We ran r2SCAN on V8Co in R-3 (remark: the magnetic order is undecided) and found that its magnetic moment per atom is 0.1 μB per atom.